HSE06 ΔSCF on r2SCAN+rVV10 geometries predicts that a C atom (in CH4AlO; bonded to 3 H and Al) of the adsorbed product of the step O-AlMe2* + H2O → O-AlMe(OH)* + CH4 (earlier: AlMe3 monomer binds at O-H and loses Me as CH4) on low-cristobalite SiO2 (101) facet terminated by single silanols at 4.9/nm² (coverage 0.61 per nm²) (remark: not checked against measurements; the product may have lower forms) has a core-level C 1s binding-energy shift (relative to C bonded to 3 H and Al in gaseous AlMe3) of -0.32 eV.